Computed values

[DFT-PBEsol] Σ9 (114)[1-10] symmetric tilt bicrystal of bcc W with interstitial O at the grain boundary, one O per 0.21 nm² of grain boundary, 0 K tensile test along the boundary normal without Poisson contraction, 34-site bicrystal, smallest width 4.5 Å, boundary separation 13 Å, strain referenced to the pristine bicrystal length, tensile positive: stress along the loading direction at 0% strain = -6.9 GPa, stress along the loading direction at 3% strain = 7.0 GPa, stress along the loading direction at 6% strain = 18.0 GPa, stress along the loading direction at 9% strain = 23.0 GPa, stress along the loading direction at 12% strain = 27.3 GPa, stress along the loading direction at 15% strain = 29.5 GPa